Calculated properties

ScInGa2O6 (R3, No. 146), -0.5% (0001) biaxial strain / DFT (LDA) (remark: doubtful) / hole effective mass mh* harmonically averaged over directions: 2.496 m₀
Sr2H3NO6 (P-62m, No. 189) / DFT (r2SCAN) (remark: doubtful) / hole effective mass mh* harmonically averaged over directions: 4.257 m₀
Pb2HfZrO6 (P4/mmm, No. 123) / AM05 (remark: doubtful) / hole effective mass mh* harmonically averaged over directions: 1.575 m₀
H2TaNbO6 (R3, No. 146) / revPBE (remark: doubtful) / hole effective mass mh* harmonically averaged over directions: 0.935 m₀
TiSiO4 (P2, No. 3) / DFT (r2SCAN) (remark: doubtful) / hole effective mass mh* harmonically averaged over directions: 2.095 m₀
Mg4GeSiO8 (P3m1, No. 156) / DFT (r2SCAN) / hole effective mass mh* harmonically averaged over directions: 3.832 m₀
LuYO2F2 (R3m) / DFT-PBEsol (remark: doubtful) / hole effective mass mh* harmonically averaged over directions: 3.410 m₀
Pb4S2TeSe (Pm, No. 6) / DFT (LDA) / hole effective mass mh* harmonically averaged over directions: 0.214 m₀
CaZnSeTe (R3m, No. 160) / DFT-PBEsol / hole effective mass mh* harmonically averaged over directions: 0.378 m₀
Mo4Se5S3 (Cm) / rev-vdW-DF2 / hole effective mass mh* harmonically averaged over directions: 0.921 m₀
NaLi6BiO6 (R-3m, No. 166) / DFT-PBE / hole effective mass mh* harmonically averaged over directions: 1.731 m₀ / Voigt–Reuss–Hill shear modulus: 26.34 GPa / Young's modulus (Voigt–Reuss–Hill average): 71.37 GPa / single-crystal elastic constant C11: 122.3 GPa / single-crystal elastic constant C12: 68.25 GPa
ordered Ga0.625Al0.375Se (P3m1, No. 156), +1% (0001) biaxial strain / PBE+D3 / hole effective mass mh* harmonically averaged over directions: 0.268 m₀
Pb2HfTiO6 (Pmm2, No. 25), +2% [010] uniaxial strain / DFT-PBEsol (remark: doubtful) / hole effective mass mh* harmonically averaged over directions: 0.517 m₀
Ga7P6As (R3m, No. 160) / DFT-PBE / hole effective mass mh* harmonically averaged over directions: 0.218 m₀
Sr2PbZrO6 (P4/mmm, No. 123) / DFT-PBEsol (remark: doubtful) / hole effective mass mh* harmonically averaged over directions: 0.649 m₀
4H-SiC, (0001) in-plane biaxial strain of +3%, no out-of-plane cell relaxation / PBE+D3 / hole effective mass mh* harmonically averaged over directions: 0.521 m₀ [experimental value: unstrained SiC (4H, P63mc): hole mass = 1 m_e (300 K)]
ordered Ge0.3Si0.7 (Imm2, No. 44), -1.6% (001) biaxial strain / GFN1-xTB (tight binding) (remark: doubtful: the gap is so narrow that the bands may be inverted) / hole effective mass mh* harmonically averaged over directions: 0.221 m₀
B4N3P (Cm, No. 8), +0.75% (001) biaxial strain / GFN1-xTB (tight binding) / hole effective mass mh* harmonically averaged over directions: 0.549 m₀ / elastic strain energy: 1.639 meV per atom / mean in-plane normal stress in the tension-positive convention: 4.723 GPa
Sn2GeSiO8 (Cmm2, No. 35), (010) in-plane biaxial strain of -3.6%, no out-of-plane cell relaxation / DFT-PBE / hole effective mass mh* harmonically averaged over directions: 1.574 m₀
CdZnTe2 (P3m1) / DFT-PBE / hole effective mass mh* harmonically averaged over directions: 0.182 m₀
BeLa2Sb2Te (P-6m2, No. 187), under an applied pressure of 3 GPa / DFT-PBE / hole effective mass mh* harmonically averaged over directions: 0.421 m₀
Pb2Zn2TeSe3 (Fmm2, No. 42) / DFT (LDA) / hole effective mass mh* harmonically averaged over directions: 0.431 m₀
AlPb2NbO6 (I4mm, No. 107), ordered Amm2 structure with 100% unlike-atom pairs / DFT (r2SCAN) (remark: doubtful) / hole effective mass mh* harmonically averaged over directions: 0.454 m₀
MgMnO2 (C2/m, No. 12) / DFT-PBEsol (remark: doubtful) / hole effective mass mh* harmonically averaged over directions: 1.779 m₀
Cs2PbSnCl6 (P4/mmm, No. 123), [110]–[001] shear strain: +1.5% / DFT-PBE / hole effective mass mh* harmonically averaged over directions: 0.161 m₀ / elastic strain energy: 0.134 meV per atom / stress in shear: 0.083 GPa
WSSe (P3m1), +2.4% biaxial strain in the (0001) plane, other dimensions held / GFN1-xTB (tight binding) / hole effective mass mh* harmonically averaged over directions: 0.730 m₀ / elastic strain energy: 13.82 meV per atom / mean in-plane normal stress in the tension-positive convention: 4.923 GPa
Rb3Ca2Cl7 (I4/mmm, No. 139) / DFT (LDA) / hole effective mass mh* harmonically averaged over directions: 2.032 m₀
SnSe2, sheet, +6% biaxial strain in its plane / DFT (r2SCAN) / hole effective mass mh* harmonically averaged over directions: 1.694 m₀ / elastic strain energy: 68.88 meV per atom / mean in-plane stress (σxx + σyy)/2 (negative in compression): 3.790 N/m
SnGeO3 (C2/m), +0.75% biaxial strain in the (001) plane / vdW-DF-cx / hole effective mass mh* harmonically averaged over directions: 0.495 m₀
Ba2ZrTiO6 (P4mm, No. 99), -1% (001) biaxial strain / DFT-PBE (remark: doubtful) / hole effective mass mh* harmonically averaged over directions: 1.271 m₀
InGaAl2O6 (R3, No. 146) / DFT (LDA) / hole effective mass mh* harmonically averaged over directions: 1.719 m₀ / Voigt–Reuss–Hill shear modulus: 105.9 GPa / Young's modulus (Voigt–Reuss–Hill average): 273.6 GPa / single-crystal elastic constant C11: 400.6 GPa / single-crystal elastic constant C12: 165.6 GPa
bixbyite-type Al2O3 / DFT (r2SCAN) (remark: doubtful) / hole effective mass mh* harmonically averaged over directions: 4.058 m₀